AuRb2Cl (#166), bromine-on-chlorine substitution (Br(Cl)), 1 in every 7 substituted
functional: DFT (PBEsol)
substitution energy E_sub: 0.2 eV

YPt2Cu (I4/mmm), (100) surface, 10.2 Å film
functional: DFT (PBEsol)
remark: doubtful
near-Fermi-level density of states (DOS, window half-width ≈ 0.2 eV): 0.484 states/eV per atom

V2MoCr (Fm-3m), (110) surface, 6.3 Å film
functional: r²SCAN+rVV10
electron work function: 4.9 eV

Co4CuGa5 (P4/mmm), (110) surface, 8.0 Å film
functional: DFT (r2SCAN)
near-Fermi-level density of states (DOS, window half-width ≈ 0.2 eV): 0.462 states/eV per atom
largest on-site spin moment: 1.225 Bohr magnetons

MnFe2Si (Fm-3m), Sn substituting for Mn, 1 in 8
functional: DFT (PBEsol)
unit-cell edge length a: 5.562 Å
mean dopant–neighbour distance over the 8 closest atoms: 2.476 Å
per-atom volume change ΔV/V0: 2.318 %

BiK3O4 (#2), (010) face, 12.3 Å thick layer
functional: hybrid DFT (HSE06)
electron affinity (EA): 3.1 eV

SrNi2Ga2, (101) film, about 12 Å thick (on the ordered crystal's own axes)
functional: DFT (r2SCAN)
near-Fermi-level density of states (DOS, window half-width ≈ 0.2 eV): 0.533 states/eV per atom

CoFe3B4 (#8)
functional: DFT (r2SCAN)
remark: doubtful: it relaxed to a cell whose proportions differ from the given one's by over 8%
K0: 265 GPa

half-Heusler PtTiGe (#216), ruthenium-on-titanium substitution (Ru(Ti)), 1 in every 8 substituted
functional: DFT (PBEsol)
remark: doubtful: the cell isn't fully relaxed
substitution energy E_sub: 4.3 eV

Ga2Zn2MgBa (#164)
functional: DFT (PBEsol)
ΔEf: -0.3 eV per atom

MnVZr2Ge2 (#115), (001) face, 14.1 Å thick layer
functional: DFT (PBEsol)
total magnetic moment per atom: 0.3 μB per atom

Pb4SSeTe2 (#47)
functional: DFT (PBEsol)
atomic volume: 30 A^3/atom

CoSmSb2 (#129)
functional: PBEsol+DMFT
largest long-lived d-shell local moment in the paramagnetic state: 0.556 Bohr magnetons
largest instantaneous d-shell moment m_inst: 1.457 Bohr magnetons
m*/m_band: 1.969

NiCoTa (#107), (100) face, 7.8 Å thick layer
functional: EAM (force field)
surface energy σ: 2.2 J m-2

BeNa2GeSe4 (#82), neutral antisite selenium on the sodium sublattice (Se(Na)) (site 2 of 2), supercell size: 32 atoms, reference: pure elements
functional: DFT (PBEsol)
remark: doubtful
defect formation energy: 3.4 eV

HgCd3SeTe3 (#8), (010) face, 4.5 Å thick layer
functional: hybrid DFT (HSE06)
average distance from each atom to its closest neighbor: 2.682 Å
separation of the film's two opposite outermost atomic planes: 2.956 Å
shortest nearest-neighbor distance: 2.593 Å

HgTl2SiSe4 (#121)
functional: DFT (PBEsol)
ΔEf: -0.4 eV per atom

Ru3W (#139), (100) face, 3.8 Å thick layer
functional: MACE-MPA-0 (machine-learned potential)
surface energy σ: 2.8 J m-2

LaSrO4 (#8), (010) face, 6.1 Å thick layer
functional: DFT (PBEsol)
near-Fermi-level density of states (DOS, window half-width ≈ 0.2 eV): 1.155 states/eV per atom

In3PtY4 (#123)
functional: DFT (PBEsol)
remark: without LO-TO splitting
highest-frequency Γ mode without LO–TO splitting: 182 cm-1

USi3 (#221), (111) face, 11.5 Å thick layer
functional: LDA+SOC
electron work function: 4.0 eV

Al3Ga3P2As4 (#25), silicon-on-arsenic substitution (Si(As)) (next to 1 Al and 3 Ga), with 12.5% silicon
functional: DFT (r2SCAN)
unit-cell edge length a: 3.944 Å
b-axis lattice constant: 11.85 Å
unit-cell edge length c: 5.641 Å
mean dopant–neighbour distance over the 4 closest atoms: 2.408 Å
per-atom volume change ΔV/V0: -0.037 %

ZnCr4C2P (#187), cadmium-on-zinc substitution (Cd(Zn)), 1 in every 4 substituted
functional: DFT (r2SCAN)
near-Fermi-level density of states (DOS, window half-width ≈ 0.4 eV): 0.647 states/eV per atom
spin polarization near the Fermi level: 45.35 %
net spin magnetisation per cell: 21.38 Bohr magnetons
largest on-site spin moment: 1.901 Bohr magnetons

Hf2SSe3 (P2/m), As substituting for S, 1 in 4
functional: rev-vdW-DF2
remark: doubtful: it includes the strain energy of another functional's geometry
substitution energy E_sub: 2.7 eV

Ti4SnBiN2 (P-6m2), (11-20) surface, 4.8 Å film
functional: DFT (PBEsol)
surface energy σ: 1.6 J m-2

CuY3O (#63), (100) face, 3.6 Å thick layer
functional: BEEF-vdW
near-Fermi-level density of states (DOS, window half-width ≈ 0.4 eV): 0.997 states/eV per atom

Pb7MgS8 (#12)
functional: DFT (PBEsol)
directionally averaged hole effective mass (harmonic mean): 0.280 mₑ

FrRbSb3 (Fmmm), Si substituting for Sb (site 1 of 2), 1 in 18
functional: DFT (r2SCAN)
unit-cell edge length a: 9.616 Å
b-axis lattice constant: 11.10 Å
unit-cell edge length c: 17.94 Å
mean dopant–neighbour distance over the 2 closest atoms: 2.526 Å
per-atom volume change ΔV/V0: -0.732 %

γ-TeO2 (P212121), (100) surface, 10.7 Å film
functional: DFT (PBEsol)
electron affinity (EA): 3.7 eV

Al4Co8Nb3Ti (#221)
functional: DFT (PBEsol)
ΔEf: -0.5 eV per atom

GaInSe2 (#44), free-standing 2D crystal, thickness 1 layer
functional: HSE06+D3
average distance from each atom to its closest neighbor: 2.513 Å
z_max − z_min of the atomic positions: 5.256 Å
unit-cell edge length a: 3.889 Å
b-axis lattice constant: 6.769 Å

AgAu2 (#139), neutral oxygen at an interstitial site (O(i)), 27-atom cell, Ag-rich growth conditions
functional: optPBE-vdW
remark: doubtful: it includes the strain energy of another functional's geometry
defect formation energy: 1.0 eV